Calculated properties

We ran strained cells' stresses (r2SCAN+rVV10) on pyrite-type ZnSe2 (Pa-3) (temperature: 600, bands: hse06, carriers: electrons, doping: 19) and found that its longitudinal modulus, as AMSET was given it is 115 GPa.
We ran strained cells' stresses (r2SCAN+rVV10) on RuInGa2 (P2_1/c, monoclinic) (temperature: 300, bands: hse06, carriers: holes, doping: 19) and found that its longitudinal modulus, as AMSET was given it is 203 GPa.
When Ba2AuP (Fm-3m, cubic) (temperature: 600, bands: hse06, carriers: holes, doping: 19) is calculated with strained cells' stresses (r2SCAN+rVV10), the longitudinal modulus, as AMSET was given it is 78 GPa.
When rutile ZnF2 (temperature: 900, bands: hse06, carriers: holes, doping: 19) is calculated with strained cells' stresses (r2SCAN), the longitudinal modulus, as AMSET was given it is 166 GPa.
When Cu2HgTiSe4 (I-42m, tetragonal) (temperature: 600, bands: hse06, carriers: holes, doping: 19) is calculated with strained cells' stresses (r2SCAN), the longitudinal modulus, as AMSET was given it is 88 GPa.
We ran strained cells' stresses (r2SCAN) on AlSb and found that its longitudinal modulus, as AMSET was given it is 99 GPa.
We ran strained cells' stresses (r2SCAN+U+rVV10) on Ca2Ni3O8 (C2/m, monoclinic) (temperature: 600, bands: hse06, carriers: holes, doping: 19) and found that its longitudinal modulus, as AMSET was given it is 231 GPa.
When BaZrTe3 (Pnma, orthorhombic) (temperature: 600, bands: hse06, carriers: electrons, doping: 19) is calculated with strained cells' stresses (r2SCAN+rVV10), the longitudinal modulus, as AMSET was given it is 78 GPa.
We ran strained cells' stresses (r2SCAN+rVV10) on CaGe3Te4 (R3m, rhombohedral) (temperature: 600, bands: hse06, carriers: holes, doping: 19) and found that its longitudinal modulus, as AMSET was given it is 60 GPa.
When ordered Mg3As1.5P0.5 (P-3m1, trigonal) (temperature: 900, bands: hse06, carriers: electrons, doping: 19) is calculated with strained cells' stresses (r2SCAN+rVV10), the longitudinal modulus, as AMSET was given it is 99 GPa.
When SbAsTe3 (C2/m, monoclinic) (temperature: 600, carriers: electrons, doping: 19) is calculated with strained cells' stresses (r2SCAN+rVV10), the longitudinal modulus, as AMSET was given it is 48 GPa.
When CdZnSb2 (Pca21) is calculated with strained cells' stresses (r2SCAN), the longitudinal modulus, as AMSET was given it is 87 GPa.